{"compound": "bare Co(0001)", "system": "ordered monolayer of the phosphonic acid C8H19O3P (R-PO(OH)2 → RPO3H* + ½ H2, R = octyl), 4.76 molecules per nm², 1 per cell", "method": "rev-vdW-DF2", "remark": "not checked against measurements; uncertain by about 0.2 μB", "change in spin moment of the ferromagnetic slab upon adsorption [μB per molecule]": 0.0}